1. rhombohedral ordered Sn0.25Ge0.75Te0.5Se0.5 (#160), 2 + 2 superlattice: r²SCAN volume 27 Å³ per atom
2. tetragonal Ba2O6PbZr (#123), 1 + 1 superlattice: GGA-PBEsol volume 15 Å³ per atom
3. PtSe2, freestanding sheet, two layers, parallel, Se over Pt: HSEsol theoretical E_g^dir 1.641 eV
4. InGaSe2, sheet, two layers, turned 180°, Se over Se: PET-OMAD-S+D3(BJ) (machine-learned potential) interlayer binding energy E_b of the two sheets 0.333 J m⁻²
5. HfTiPd2Cd2Zn2 (Pmm2), 2 + 2 superlattice: GGA-PBEsol (remark: doubtful: the average over energy may be far from the value at the Fermi level itself, and can even change the other way) density of states within about 0.4 eV of the Fermi energy 0.655 states/eV per atom
6. SeTeTi, freestanding sheet, two layers, parallel, Se over Ti: LDA (remark: doubtful) work function φ 5.0 eV
7. trigonal ordered Cd0.25Zn0.75Se0.5Te0.5 (#156): PET-OMat-S+D3(BJ) (machine-learned potential) volume 27 Å³ per atom
8. CrMoNi6 (Pmm2), 1 + 1 superlattice: MACE-MPA-0 (machine-learned potential) Debye temperature from elastic wave velocities 477.1 K
9. orthorhombic ordered Al0.5Ga0.5Sb (#21): GGA-PBEsol density of states within about 0.4 eV of the Fermi energy 0.373 states/eV per atom
10. trigonal ordered NbS1.5Te0.5 (#156): rev-vdW-DF2 volume 21 Å³ per atom
11. InS, freestanding sheet, two layers, parallel, S over S: optB88-vdW VBM depth below vacuum 6.5 eV
12. trigonal AlAsGaN (#156): MACE-MPA-0 (machine-learned potential) volume 16 Å³ per atom
13. orthorhombic CGe3Pb2Si2 (#25): GGA-PBEsol theoretical energy gap 0.0 eV
14. cubic Laves phase HfNi2: MACE-MPA-0 (machine-learned potential) formation enthalpy -0.5 eV/atom
15. orthorhombic CPbSiSn (#25), 3 + 3 superlattice: GGA-PBEsol formation enthalpy 0.9 eV/atom
16. CdSc2Se4, freestanding sheet, two layers, turned 180°, Se over Sc: GGA-PBEsol (remark: doubtful) EA 4.3 eV
17. Cd2AsBr, sheet: HSE (remark: doubtful) EA 4.2 eV
18. tetragonal ordered Mg0.5Cd0.5GeAs2 (#82), 1 + 1 superlattice: GGA-PBE formation enthalpy -0.2 eV/atom
19. rhombohedral AlBi2O6Sc (#146), 1 + 1 superlattice: RPBE theoretical energy gap 3.0 eV
20. Nb2MoWS2Se6 (Pm), 2 + 2 superlattice: r²SCAN+rVV10 formation enthalpy -0.9 eV/atom
21. Cl2Pb, freestanding sheet, two layers, turned 180°, Cl over Cl: HSE06@PBE VBM depth below vacuum 8.0 eV
22. ScAlB2N4 (P3m1), 3 + 3 superlattice: GGA-PBEsol formation enthalpy -0.9 eV/atom
23. MoSe2, freestanding sheet: PBE+D3(BJ) formation enthalpy -0.6 eV/atom
24. trigonal HfSSe (#164), 2 + 2 superlattice: PET-OMAD-S+D3(BJ) (machine-learned potential) volume 21 Å³ per atom
25. orthorhombic ordered Zr0.5Ti0.5Si (#26), 4 + 4 superlattice: PET-OMat-S (machine-learned potential) VRH shear modulus G 88.36 GPa, Young's modulus (Voigt–Reuss–Hill average) 218.9 GPa
26. monoclinic CHf4N3 (#12): PET-OMAD-S (machine-learned potential) K_0 257 GPa
27. cubic Laves phase Pd2Sr (#227): GGA-PBE theoretical energy gap 0.0 eV
28. SnGeTeSe (Pm): rev-vdW-DF2 hole eff. mass (directional harmonic avg.) 0.255 m_e
29. trigonal ordered Ga0.5Al0.5As (#156): GLLB-SC hole eff. mass (directional harmonic avg.) 0.216 m_e
30. Y2Al2SiGe (C2/m), 2 + 2 superlattice: rSCAN density of states within about 0.4 eV of the Fermi energy 0.274 states/eV per atom
31. monoclinic S3SnTeZr (#4), 4 + 4 superlattice: GGA-PBE formation enthalpy -0.7 eV/atom
32. hexagonal C4NbTa2V (#187), 2 + 2 superlattice: AM05 (remark: doubtful: it includes the strain energy of another functional's geometry) formation enthalpy -0.2 eV/atom